Simulation summary

[hybrid DFT (HSE06)] Na₂Cd₂GeSn (P6̄m2): energy of formation = -0.07 eV per atom
[DFT (PBEsol)] Rh₂NiCuAl₄ (Amm2), at 5 GPa: density of states within about 0.2 eV of the Fermi level = 0.372 states/eV per atom
[MGGAC] MoCo (Pm-3m) (remark: not the ground state): net moment = 1.22 μB per atom
[DFT (PBEsol)] Fe4GaAl5 (P4/mmm), spins alternating (110) planes: density of states within about 0.4 eV of the Fermi level = 0.815 states/eV per atom, largest spin moment on one atom = 0.708 μB, energy relative to the ferromagnetic start = 9.94 meV per Fe atom
[DFT (PBEsol)] ordered Cd₀.₇₅Hg₀.₂₅S (Amm2), +1.5% biaxial strain in the (010) plane, other dimensions held: onset of strong absorption (10 per μm) = 2.197 eV, reflectance at 589 nm = 22.96 %, refractive index at 589 nm = 2.770, extinction coefficient at 589 nm = 0.410, refractive index at 193 nm = 2.298, extinction coefficient at 193 nm = 1.601
[DFT (LDA)] UGa (Cmmm), started as Cmmm: energy of formation = 0.11 eV per atom
[HSE12s] ZrPt₅Co₂ (I4/mmm), spins ferromagnetic: calculated band gap = 0.00 eV
[DFT (r2SCAN)] Cr₄InTe₈ (F4̄3m), spins up-up-down-down: net moment = 0.00 μB per atom